Simulation summary

formula & symmetry & case & functional & volume [Å³/atom] \\
\hline
Rb$_2$SeCl$_4$IBr & I4mm, no. 107 & - & r²SCAN & 32.0 \\
SnHgAg$_2$STe$_3$ & Cm, no. 8 & at 4 GPa & HSE & 28.7 \\
CoTa$_4$Si & I422, no. 97 & +0.8% uniaxial strain along [110] & GGA-PBEsol & 15.5 \\
Ra$_2$Rb$_2$O$_3$ & C2/m, no. 12 & - & HSE & 27.3 \\